Zr$_{4}$GaSnC$_{2}$ (P$\bar{6}$m2), (11$\bar{2}$0) face, 5.0 Å thick film; r²SCAN; surface energy 2.03 J/m2
CoAg$_{2}$CuSn$_{4}$ (P2/m), neutral antisite Co on the Sn sublattice (6-fold site), supercell of 32 atoms; r²SCAN; mean outward shift of the defect site's first shell of neighbours -0.114 Å; largest shift of a host atom 0.255 Å
CoCuIn$_{3}$ (P3m1); SevenNet-0 (machine-learned potential); energy of formation 0.03 eV/atom
Ti6CSb2 (Fm-3m), (101) surface, 4.8 Å film; HISS (remark: doubtful); electron affinity 3.92 eV
InAlTe$_{2}$ (R3m), (11$\bar{2}$0) face, 10.1 Å thick film; DFT-LDA; ionization energy 4.94 eV
Rb4MnBr6 (R-3c); DFT-LDA; largest spin moment on one atom 4.790 μB
Sn$_{3}$SeTe$_{2}$ (P$\bar{3}$m1); GGA-PBEsol; calculated gap between filled and empty levels 0.000 eV
Al$_{2}$Se$_{2}$S (P1); SCAN (remark: doubtful: it includes the strain energy of another functional's geometry); energy of mixing from Al2S3 and Al2Se3 in the Imm2 structure 5.315 meV/atom
HfPt$_{3}$Pd$_{4}$ (Immm); SevenNet-l3i5 (machine-learned potential); energy of formation -0.55 eV/atom
Cs$_{2}$NaTiBr$_{6}$ (Fm$\bar{3}$m); PBEsol+DMFT; largest lasting moment of a d shell in the paramagnet 1.011 μB; largest instantaneous moment of a d shell 1.425 μB
ScFeSi (P4/nmm), neutral Sc interstitial, 24-atom cell, from the pure elements; PET-OMat-S (machine-learned potential); defect formation energy 2.51 eV
MgSc$_{3}$Fe$_{2}$ (P4/mmm), (110) face, 4.4 Å thick film; PET-OMat-S (machine-learned potential); surface energy 1.08 J/m2